DFT results

At the transition-state theory on rev-vdW-DF2//r2SCAN+rVV10 (no better than guessing on published processes) level, the initial uptake of tetrakis(dimethylamido)molybdenum after the inhibitor acetylacetone (enol) (100 Pa; a full layer wherever it stays) on bare TiN(100) versus amorphous SiO2 with 4.1 OH per nm² (precursor at 10 Pa) (remark: this method missed its lab check on sticking probabilities; first steps on ideal surfaces, not a film's selectivity; one patch of a glass that a learned potential made; the slab has a lower form; this approach missed its lab check on selectivity; uptake on SiO2 may be too high; uptake on TiN(100) may be too low) shows a log10(rate on TiN(100) / rate on SiO₂) at 150 °C of -48.2, a log10(rate on TiN(100) / rate on SiO₂) at 250 °C of -41.0 and a log10(rate on TiN(100) / rate on SiO₂) at 350 °C of -36.1.